{"formula": "KGdSiTe4", "sg": "Pnma", "xc": "r²SCAN", "magnetization M [μB per atom]": 0.00}
{"formula": "Gd2Mn2Cl", "sg": "P63/mmc", "xc": "r2SCAN+rVV10", "magnetization M [μB per atom]": 0.00}
{"formula": "KBiIn2O6", "sg": "C2/m, monoclinic", "xc": "r²SCAN", "magnetization M [μB per atom]": 0.00}
{"formula": "K2(N3)Br", "sg": "P4/mbm, tetragonal", "xc": "r²SCAN", "magnetization M [μB per atom]": 0.00}
{"formula": "CeRu2Si2", "sg": "I4/mmm, tetragonal", "xc": "PBE", "magnetization M [μB per atom]": 0.00}
{"formula": "CeRe2B6", "sg": "Immm, orthorhombic", "xc": "r²SCAN", "magnetization M [μB per atom]": 0.00}
{"formula": "K2Cd(N3)4", "sg": "I-4, tetragonal", "xc": "r²SCAN", "magnetization M [μB per atom]": 0.00}
{"formula": "MgBr2·9H2O", "sg": "C2/c, monoclinic", "xc": "r2SCAN+D3", "magnetization M [μB per atom]": 0.00}
{"formula": "KRuO3", "sg": "P63/mmc, hexagonal", "xc": "r²SCAN", "magnetization M [μB per atom]": 0.00}
{"formula": "ThOSe (thorium oxide selenide)", "sg": "P4/nmm, tetragonal", "xc": "r2SCAN+rVV10", "magnetization M [μB per atom]": 0.00}
{"formula": "MnTa3O5", "sg": "P-1, triclinic", "xc": "r2SCAN+U", "magnetization M [μB per atom]": 0.00}
{"formula": "Li8PbO6 (octalithium plumbate)", "sg": "R-3, rhombohedral", "xc": "PBE", "magnetization M [μB per atom]": 0.00}
{"formula": "WMoReB6", "sg": "P3m1, trigonal", "xc": "r²SCAN", "magnetization M [μB per atom]": 0.00}
{"formula": "NaCaVF5", "sg": "C2/m", "xc": "r2SCAN+U", "magnetization M [μB per atom]": 0.00}
{"formula": "MoSeS (molybdenum sulfoselenide)", "sg": "P3m1, trigonal", "xc": "optB86b-vdW", "magnetization M [μB per atom]": 0.00}
{"formula": "Li4Fe3RuO8", "sg": "R-3m, rhombohedral", "xc": "r2SCAN+U", "magnetization M [μB per atom]": 1.00}
{"formula": "Ca2SiO4 (calcium orthosilicate)", "sg": "P63mc, hexagonal", "xc": "r²SCAN", "magnetization M [μB per atom]": 0.00}
{"formula": "Ba2Sr2Mn2Fe2O9", "sg": "P4/mmm, tetragonal", "xc": "r²SCAN", "magnetization M [μB per atom]": 0.00}
{"formula": "K3Ba2CaBi3", "sg": "Imm2, orthorhombic", "xc": "PBE", "magnetization M [μB per atom]": 0.00}
{"formula": "TiVF8", "sg": "P4/mmm", "xc": "r2SCAN+U", "magnetization M [μB per atom]": 0.00}
{"formula": "Li3Yb3Sb2As", "sg": "P-62m, hexagonal", "xc": "r²SCAN", "magnetization M [μB per atom]": 0.00}
{"formula": "Ba2PdH4", "sg": "Pnma, orthorhombic", "xc": "r2SCANh", "magnetization M [μB per atom]": 0.00}
{"formula": "KCoH3", "sg": "P63/mmc, hexagonal", "xc": "r²SCAN", "remark": "the magnetic order is undecided", "magnetization M [μB per atom]": 0.00}
{"formula": "Lu2O2S (lutetium oxysulphide)", "sg": "P-3m1, trigonal", "xc": "HSE06", "magnetization M [μB per atom]": 0.00}
{"formula": "Be2OF2", "sg": "Cmc21", "xc": "r2SCAN+rVV10", "magnetization M [μB per atom]": 0.00}
{"formula": "Nb5ReRu4", "sg": "R-3m, rhombohedral", "xc": "PBE", "magnetization M [μB per atom]": 0.00}